## Y3RhPt2InSn2 (#38)
r²SCAN results
5p-projected local density of states at the Fermi level per eV per tin atom: 0.34

## SrPdAlSi2 (I-4m2)
r²SCAN results
unscreened plasma frequency: 4.44 eV
square root of the mean-square Fermi velocity: 7.60 ×10⁵ m/s
product of resistivity and mean free path: 19.9 ×10⁻¹⁶ Ω m²
lowest Drude plasma frequency: 3.66 eV
maximum plasma energy ħω_p: 4.79 eV
ρλ product along the best axis: 17.9 ×10⁻¹⁶ Ω m²

## La2Mg6Ge3 (#189)
r²SCAN results
C_abs/V of a small sphere in water (400–700 nm): 12 μm²/μm³
C_abs/V of a small sphere in water (700–1350 nm): 2.9 μm²/μm³

## RuIrF6 (#149)
r²SCAN results
Ru–F nearest-neighbor distance: 2.00 angstrom
Ir–F nearest-neighbor distance: 2.01 angstrom